DFT results

Task: estimate the r2SCANh result for monoclinic Na4CuO3 (space group Cc, #9) (remark: the magnetic order is undecided).
Answer: total magnetic moment per atom 0.12 Bohr magnetons per atom

Q: What does r2SCAN+rVV10 give for orthorhombic La4SiO2 (space group Cmcm, #63) (remark: the magnetic order is undecided)?
A: The total magnetic moment per atom is 0.12 Bohr magnetons per atom.

Q: What does r2SCAN give for rhombohedral Ti4CuO2 (space group R-3m, #166)?
A: The total magnetic moment per atom is 0.00 Bohr magnetons per atom.

Q: What does r2SCAN give for BaNi2Si2 (space group I4/mmm)?
A: The total magnetic moment per atom is 0.00 Bohr magnetons per atom.

Task: estimate the r2SCAN result for tetragonal WMoSi4 (space group P4/mmm, #123).
Answer: total magnetic moment per atom 0.00 Bohr magnetons per atom

Task: estimate the r2SCAN+U+rVV10 result for hexagonal zinc metatitanate.
Answer: total magnetic moment per atom 0.00 Bohr magnetons per atom

Task: estimate the r2SCAN result for tetragonal Cu6ZnFe2Sn3S12 (space group I-4, #82).
Answer: total magnetic moment per atom 0.00 Bohr magnetons per atom

Q: What does r2SCAN give for orthorhombic Ti3Zn2Al2 (space group Cmmm, #65) (remark: the magnetic order is undecided)?
A: The total magnetic moment per atom is 0.00 Bohr magnetons per atom.

Task: estimate the r2SCAN result for orthorhombic Mg4TiN4 (space group Cmcm, #63).
Answer: total magnetic moment per atom 0.00 Bohr magnetons per atom

Task: estimate the r2SCAN result for orthorhombic Dy3GaO6 (space group Cmc21, #36) (remark: 4f moments left out).
Answer: total magnetic moment per atom 0.00 Bohr magnetons per atom

Q: What does r2SCANh give for orthorhombic SrTi2O5 (space group Pnma, #62)?
A: The total magnetic moment per atom is 0.00 Bohr magnetons per atom.

Q: What does r2SCANh give for orthorhombic BaLu2O4 (space group Pnma, #62)?
A: The total magnetic moment per atom is 0.00 Bohr magnetons per atom.